HSE06 gives MoPt6Zn (#123) a bulk modulus of 256 GPa.